We ran HSE06@PBE on SnSi$_{3}$Ge$_{4}$ [Pmm2] and found that its calculated widest gap in the density of states around E$_{F}$ is 0.812 eV and its calculated electronic gap between occupied and empty levels is 0.812 eV.
We ran GGA-PBE on a (100) surface slab of Pt$_{2}$GeSi (~7 Å thick ({110} of the parent tetragonal lattice)) and found that its vacuum work function is 4.83 eV.
When a (001)-oriented surface of Nb$_{2}$CN [Pmmn] (6.3 Å thick film) is calculated with GGA-PBEsol, the surface energy is 2.19 J/m².
When a (010)-oriented surface of AlNbO$_{4}$ [Pnc2] (4.6 Å thick film) is calculated with GGA-PBEsol, the E$_{vac}$ − E$_{VBM}$ is 8.75 eV.
We ran PET-OMat-S+D3(BJ) (machine-learned potential) on InGa$_{3}$Te$_{2}$Se$_{2}$ [P3m1] and found that its modulus of rigidity (Hill average) is 17.18 GPa, its Young's modulus (Voigt–Reuss–Hill average) is 43.03 GPa, its C$_{11}$ is 73.17 GPa, its C$_{12}$ is 22.67 GPa, its C$_{13}$ is 12.07 GPa and its C$_{33}$ is 37.64 GPa.
We ran r2SCAN+D3(BJ) on a (001)-oriented surface of Au$_{4}$Ag [Immm] (22.1 Å thick film) (remark: doubtful: it includes the strain energy of another functional's geometry) and found that its surface energy is 1.40 J/m².
We ran BLYP on a (001)-oriented surface of Ru$_{2}$Rh [C2/m] (18.4 Å thick film) and found that its vacuum work function is 4.40 eV.
We ran HSE06@PBE on a (100)-oriented surface of β-Ga$_{2}$O$_{3}$ [C2/m] (17.9 Å thick film) and found that its calculated minimum direct energy gap is 3.963 eV. Measurements on bulk Ga2O3 (β, C2/m) find a smallest direct gap of 4.9 eV (ARPES).
We ran LDA on a nanosheet of InGaS$_{2}$ [R3m] (4L) (remark: doubtful) and found that its E$_{vac}$ − E$_{VBM}$ is 6.37 eV.
We ran GGA-PBEsol on a neutral N self-interstitial (N$_{\mathrm{i}}$) in GaAl$_{3}$N$_{4}$ [P3m1] (+3% biaxial strain in the (0001) plane, 32-atom supercell) and found that its maximum local spin moment is 0.309 μ_B.
When In$_{6}$AlGaP$_{8}$ [Pm] is calculated with PBE+D3 (remark: doubtful: it includes the strain energy of another functional's geometry), the E$_{form}$ is -0.31 eV per atom.
We ran WC on Mg4ZnO5 [Immm] and found that its calculated E$_{gap}$ is 3.05 eV.
We ran GGA-PBEsol on a (010)-oriented surface of Hf$_{2}$CuAl$_{3}$ [Cm] (8.6 Å thick film) and found that its vacuum work function is 4.40 eV.
We ran rev-vdW-DF2 on a (010)-oriented surface of CoNiSi$_{2}$ [Pmc2$_{1}$] (11.5 Å thick film) and found that its calculated E$_{gap}$ is 0.00 eV.
When the (11-20) surface of PdTeSe [P3m1] (9.8 Å film) is calculated with GGA-PBEsol, the vacuum work function is 4.64 eV.
We ran HSEsol on Pb$_{4}$Se$_{3}$Te [C2/m] and found that its calculated E$_{gap}$ is 0.73 eV.